Computed values

At the r²SCAN level, Cl substituting for Ni at the coincidence interface of NiAl(110) with bcc Ta(110) (most stable site, one solute atom per 0.70 nm², matched at 2:3 surface cells, rotated by 0°, Ta strained by 0.1% and 0.1%) (remark: an idealized interface, with no sites tried inside the Ta) shows a shortest Cl-Ta distance from the solute of 2.33 Å, a shortest Cl-Al distance from the solute of 2.54 Å, a shortest Cl-Ni distance from the solute of 2.83 Å, a Bader charge of the Cl solute of -1.05 e and a Voronoi volume of the Cl solute of 15.2 Å³.